Computed values

Sb substituting for one Nb atom at a depth of 1.2 Å in Si-terminated NbSi$_2$(10$\bar{1}$2), Sb moves off-site on relaxation by rev-vdW-DF2 (remark: this method missed its lab check on pure metals; reference state: metastable, as a structure with a displaced host atom lies lower) -> segregation energy E$_{seg}$ with respect to the same type of site at a depth of 4.1 Å (negative if this site is favoured) -3.17 eV
Si(111) with one H on each top Si atom, etch step (*Si)2Si(OH)2 + H2O(g) + H2O(g) → (*Si)Si(OH)3 + *SiH + H2O(g) (H2O breaking the Si-Si back bond, with a second H2O as the proton's relay; once the site has reacted with 1 H2O), 1.15 nm² surface cell by RPBE//r²SCAN+rVV10 (remark: not checked against measurements; other bonds change too) -> overall reaction energy, separated reactants to separated products -0.22 eV, energy of the adsorbed product state with respect to the separated reactants -0.11 eV, product desorption energy -0.10 eV
free pair of neutral indium and platinum atoms, lowest electronic state found, positive when Pt carries the partial positive charge by scalar-relativistic r²SCAN -> permanent dipole moment (PDM) at R = 0.4 Å 1.67 D, permanent dipole moment (PDM) at R = 0.45 Å 0.46 D, permanent dipole moment (PDM) at R = 0.5 Å -1.51 D, permanent dipole moment (PDM) at R = 0.6 Å 0.93 D, permanent dipole moment (PDM) at R = 0.7 Å -1.18 D, permanent dipole moment (PDM) at R = 0.8 Å -0.82 D
clean ruthenium (0001) surface, reaction RuCp2 → C10H9Ru* + H* (by C-H scission; RuCp2 = bis(cyclopentadienyl)ruthenium) at a full inhibitor layer of 3-hexyne (bound by hexyne → C6H9* + ½ H2; 3.2 per nm²), 1.57 nm² supercell by optB88-vdW//r²SCAN+rVV10 (remark: not checked against measurements; the inhibitors move aside, over an unknown barrier) -> adsorbed-product state energy with respect to the isolated reactants 1.60 eV
Rh2Si (Pnma), (001) surface, outer planes as cut: Si/Rh/Rh/Si at depths of 0.0/0.7/1.5/2.1 Å, axes: 5.5 × 3.9 × 7.4 Å by RPBE//rev-vdW-DF2 (remark: not checked against measurements) -> surface formation energy (at mid-range chemical potentials) 2.11 J/m^2
fully oxygen-covered TiN(111), with the O adatoms extending the N sublattice and a third of them carrying H, C atom (in C7H18NSi, which has no bond to the surface; bonded to 3 H and Si; C-Si 1.87 Å) of reacted trimethyl(pyrrolidino)silane (turned into C7H18NSi (with H from the slab, with no bond to the surface)), surface coverage 1.08 nm⁻² by r²SCAN+rVV10 (remark: an idealized termination; other products may be lower) -> internuclear distance of the carbon-hydrogen bond 1.09 angstrom, height along the surface normal, measured from the adsorbate-free slab's topmost heavy atom 5.2 angstrom
amorphous HfO2 with 6.7 OH per nm², CF3COOH adsorbed, 1.19 nm² cell by transition-state theory on HSE06-D3(BJ)//r²SCAN+rVV10 (remark: not checked against measurements; one patch of a glass that a learned potential made) -> Arrhenius E$_a$ for molecular desorption at 250 °C 1.04 eV, log10 of the rate coefficient for molecular desorption in s⁻¹ at 150 °C 5.8, log10 of the rate coefficient for molecular desorption in s⁻¹ at 250 °C 8.2, log10 of the rate coefficient for molecular desorption in s⁻¹ at 350 °C 9.8, log10 of the rate coefficient for molecular desorption in s⁻¹ at 450 °C 10.9
the gas-phase dissociation Co(NO) → Co + NO by PBE0-D3(BJ)//ωB97X-D3(BJ) (remark: not checked against measurements; the double hybrid and the other functionals disagree; a ground state's spin is unsure; lacks the spin-orbit correction) -> 0 K bond dissociation energy 1.31 eV
adsorbate-free Cu(111), band of the S-C stretch of CH2 bonded to C and S (mixed with the skeletal bend at CH2 bonded to C and S; one mode per cell) at the reacting site after the step EtSH → SEt* + H* (EtSH dissociates at a bond to H), cell area 0.9 nm² by r²SCAN+rVV10 (remark: not checked against measurements; the product may have lower forms) -> integrated IR absorption intensity per cell, polarised along the surface normal 0.2 km/mol
a-In–Ga–Zn–O with cation ratio In:Ga:Zn = 3:2:1, O atom (neighbours Ga at 1.83 Å (which has 3 O), Ga at 2.10 Å (6 O), In at 2.17 Å (4 O), In at 2.36 Å (6 O); 3.2 Å from the defect) at an O vacancy (charge +1; the missing O was bonded to 1 In, 2 Ga and 1 Zn; nearest metals In at 2.0 Å, Ga at 2.0 Å, Zn at 2.5 Å, Ga at 2.5 Å and Ga at 3.5 Å) by HSE06 on r²SCAN geometries (remark: not checked against measurements; a learned potential made the glass; this form is never the stable one in HSE06) -> ¹⁷O Fermi contact term -29.9 MHz, smallest-magnitude principal component of the oxygen-17 hyperfine interaction -17.4 MHz, ¹⁷O HFC tensor principal value of intermediate magnitude -17.7 MHz, ¹⁷O hyperfine coupling A$_{zz}$ (largest-magnitude principal value) -54.6 MHz
gas-phase reaction Zn(NH2)(NMe2) → Zn(NMe2) + NH2 by ωB97M-V//PBE0-D3(BJ) (remark: not checked against measurements) -> reaction enthalpy for bond cleavage at 298 K 357.4 kJ mol⁻¹, Gibbs energy change on reaction at 298 K and 1 bar 312 kJ mol⁻¹, Gibbs energy change on reaction at 500 K and 1 bar 279 kJ mol⁻¹, Gibbs energy change on reaction at 700 K and 1 bar 248 kJ mol⁻¹
interstitial H in amorphous In-Ga-Zn oxide (In:Ga:Zn = 1:2:1), 171-atom sample no. 1, Fermi level at the conduction band minimum, against ½H2 by DFT (r2SCAN) (remark: a learned potential made the glass; not checked against measurements) -> E$_f$ at the most stable site (q = +1) -1.04 eV, ΔE$_f$(q = -1) at the lowest-energy site, with q = -1 limited to the hydride 0.59 eV
bixbyite dysprosium oxide, Ta atom occupying a Dy lattice site, 24d site, 6-fold O coordination, mean distance 2.28 Å by r²SCAN with HSE06 band edges (remark: spin-orbit coupling matters here, and is left out; less sure for a partly filled d or f shell; a charge may not be stable; the host's gap may be too narrow) -> charge-state transition level (+2/+1) referenced to the VBM 4.60 eV, charge-state transition level (+2/+1) under the CBM 0.85 eV, charge-state transition level (+1/0) referenced to the VBM 4.63 eV, charge-state transition level (+1/0) under the CBM 0.82 eV
1H-MoS$_2$ monolayer, free-standing, with one top-side S point vacancy and one Ni atom by r²SCAN+rVV10 (remark: not checked against measurements) -> energy barrier for penetration through the sheet from above, measured from the landing site 3.99 eV, E$_a$ for penetration of the sheet from below, from the landing site 3.07 eV
free pair of neutral rubidium and molybdenum atoms, lowest-lying state found, measured from the free-atom dissociation limit by scalar-relativistic PBE0 (remark: not checked against measurements) -> interaction energy at a separation of 0.8 Å 481.2 eV, interaction energy at a separation of 0.9 Å 308.9 eV, interaction energy at a separation of 1 Å 199.5 eV, interaction energy at a separation of 1.1 Å 130.2 eV, interaction energy at a separation of 1.2 Å 86.14 eV, interaction energy at a separation of 1.3 Å 57.28 eV
AlAs (F-43m), coherent twin boundary on (111), a rotation twin, under 2% compressive biaxial strain in the plane by PBEsol on r²SCAN geometries -> fault-induced potential step ΔV (electron potential energy), crossing towards the cation face 0.016 eV
reactant complex of the gas-phase oxidative addition Mo(CH2CHCH2)Cp(CO) + CH3OH → MoH(CH2CHCH2)(CH3O)Cp(CO), singlet state by PBE0-D3(BJ)//ωB97X-D3(BJ) (remark: not checked against measurements) -> ΔH_298 with respect to the isolated reactants -83.8 kJ mol⁻¹
clean molybdenum (110) surface, reaction GaMe3 → GaMe2* + Me* (GaMe3 = trimethylgallium) at a full inhibitor layer of (dimethylamino)trimethylsilane (bound by SiMe3(NMe2) → SiC5H14N* + ½ H2; 2.0 per nm²), 1.54 nm² slab cell, gas phase at 10 Pa by transition-state theory on r²SCAN+rVV10 (remark: not checked against measurements; from a constrained structure, not a true saddle; the inhibitors move aside, over an unknown barrier; the product can fall back, so it assumes a further step that takes 1 s; the top may be a constrained point on the way into the layer; with estimated vibrations) -> log10 of the net rate per site in s⁻¹ at 150 °C, ignoring competing reactions 3.7, log10 of the net rate per site in s⁻¹ at 250 °C, ignoring competing reactions 3.0, log10 of the net rate per site in s⁻¹ at 350 °C, ignoring competing reactions 1.2
AlF$_3$ on the (110) surface of tungsten by r²SCAN+rVV10//rev-vdW-DF2 (remark: the same calculation in rev-vdW-DF2 missed its lab check) -> E$_{ads}$ (negative if bound) -2.36 eV, ΔE$_f$ (vs. Al(s), HF(g), H$_2$(g)) -6.15 eV
amorphous SiCN:H with a hydrogen content of 21 at.% (simulation cell Si$_{46}$N$_{32}$C$_{26}$H$_{28}$), one N2 molecule by r²SCAN on r²SCAN+rVV10 geometries (remark: not checked against measurements; the glass is a bond-switching model; for the intact gas, which may also react with the glass; may be too low, as a cell with no path isn't counted; in some cells the gas only turns or shifts at the saddle, or the gas is partly an ion, which semilocal DFT favours, or counted from a lower form of the glass, or the top is approximate, as no saddle converged) -> median percolation barrier for diffusion through 4 glass cells, each measured from its deepest site 2.07 eV
pair of bare Ru(0001) and, as its reference, amorphous SiO$_2$ with 4.1 OH/nm², initial uptake of tetrakis(dimethylamido)titanium after the inhibitor acetic acid (100 Pa; a layer with a one-molecule gap in each cell wherever it stays), p$_{precursor}$ = 10 Pa by transition-state theory on optB88-vdW//r²SCAN+rVV10 (no better than guessing on published processes) (remark: r2SCAN+rVV10 missed its lab check on sticking probabilities; first steps on ideal surfaces, not a film's selectivity; one patch of a glass that a learned potential made; the slab has a lower form; this approach missed its lab check on selectivity; uptake on Ru(0001) is rough; uptake on SiO2 is rough) -> decadic logarithm of the uptake rate ratio r(Ru(0001))/r(SiO$_2$) at 150 °C -17.2
SiO$_2$(101) surface in the α-cristobalite phase with a silanol number of 4.9 OH/nm² (single silanols), etch step (*CH2)(*O)2SiF + HF(g) + HF(g) → (*CH2)(*O)SiF2 + *OH + HF(g) (HF breaking the Si-O back bond, with a second HF as the proton's relay; CH2 in place of one of the site's O neighbours), 1.63 nm² surface cell by HSE06-D3(BJ)//r²SCAN+rVV10 (remark: not checked against measurements) -> E$_{coads}$ (both molecules before reaction, negative when bound) -1.27 eV, overall reaction energy (isolated reactants to isolated products) 0.23 eV, E(separated products) − E(separated reactants) at the best site found -0.30 eV, energy change on forming the adsorbed products from the separated reactants -0.28 eV
aqueous equilibrium [In(C10H12N2O8)(H2O)2]⁻ ⇌ [In(C10H12N2O8)(OH)]²⁻ + H2O + H⁺, ligand, in any protonation state: ethylenediaminetetraacetate by ωB97M-V/SMD//B3LYP-D4 with 12 explicit outer waters (remark: this method missed its lab check; the method's mean absolute error on like measurements is 1.6 log units) -> −log₁₀ K$_a$ (T = 25 °C) 7.0, standard Gibbs free energy of reaction at 25 °C 39.9 kJ mol⁻¹
bulk In2O3 (Ia-3), etch reaction 1/2 In2O3(s) + 3 HCl(g) + PEt3(g) → InCl3(PEt3)(g) + 1.5 H2O(g) by r²SCAN+rVV10 (remark: the last uptake includes an O atom's return to its site) -> overall reaction energy per removed atom -1.82 eV
H-transfer step from adsorbed CH$_3$NH$_2$ to the Ni(111) surface, CH$_3$NH$_2$* → CH$_3$NH* + H* by rev-vdW-DF2 (remark: this method missed its lab check) -> activation energy from the adsorbed reactant 1.23 eV, apparent activation barrier, referenced to the gas-phase reactant 0.08 eV
pre-reaction complex of the gas-phase protolysis ZrCl$_4$ + N$_2$H$_4$ → Zr(NH$_2$NH)Cl$_3$ + HCl, singlet state by r²SCAN-D4//ωB97X-D3(BJ) (remark: not checked against measurements) -> ΔH_298 with respect to the isolated reactants -105.2 kJ mol⁻¹
[Sn(HO$_2$)(OH)$_5$]2- + H$_2$O$_2$ = [Sn(HO$_2$)$_2$(OH)$_4$]2- + H$_2$O (aqueous), ligand, in any protonation state: peroxide by r²SCAN-D4/SMD//B3LYP-D4 with 12 explicit outer waters (remark: not checked against measurements, and ωB97M-V/SMD's mean absolute error on binding constants is 1.8 log units) -> base-10 logarithm of the equilibrium constant at 25 °C -0.3
aqueous-phase silicon–nitrogen bond hydrolysis assisted by NH$_3$ in silicon nitride modeled as the Si(NH$_2$)$_3$-N(SiH$_3$)$_2$ cluster, 3 additional explicit H₂O, etchant at 1 mol L⁻¹, associative reaction path by LC-ωPBE-D3(BJ)/SMD//B3LYP-D4 (remark: this method missed its lab check; in ωB97M-V/SMD it lies below a neighboring minimum, so is no barrier from that side) -> Gibbs free energy change at 25 °C from the separated reactants to the third transition state (2 H transfers) 32.5 kJ mol⁻¹
N$_2$_ad → 2 N_ad on Co(0001) by optB88-vdW//rev-vdW-DF2 (remark: not checked against measurements) -> reaction energy for separately adsorbed reactants and products -0.50 eV
breaking of the Si-O bond in a cluster model of SiO$_2$, Si(OH)$_3$-OSi(OH)$_3$, on reaction with H$_2$SO$_4$ in the aqueous phase, 3 more waters included explicitly, 1 mol dm⁻³ etchant with its components already associated, proceeds associatively, not by the lowest path found by ωB97M-V/C-PCM//B3LYP-D4 (remark: this method missed its lab check) -> Gibbs energy of activation at 25 °C taken as the largest increase from the reactants or any preceding minimum 63.4 kJ mol⁻¹
amorphous InGaZnO4 (cooled at 3 K/ps), metal with a share of the trapped electrons at an O vacancy (charge 0) by LAK on r²SCAN geometries (remark: such values missed their lab check; a learned potential made the glass) -> average absolute value of e²qQ/h (C_Q) for ⁷¹Ga at 19 such sites occupied by gallium 22.8 MHz, min abs(C_Q) of ⁷¹Ga for 19 sites with Ga as that atom 11.5 MHz, maximum magnitude of C_Q(⁷¹Ga) over 19 such Ga sites 49.2 MHz, 1σ scatter in the magnitude of C_Q(⁷¹Ga) over 19 sites occupied by Ga 8.9 MHz
the gas-phase ion-pair formation e⁻ + WI2 → WI⁺ + I⁻ + e⁻ by B2GP-PLYP-D3(BJ)//ωB97X-D3(BJ) (remark: not checked against measurements) -> thermodynamic threshold energy at 0 K 7.93 eV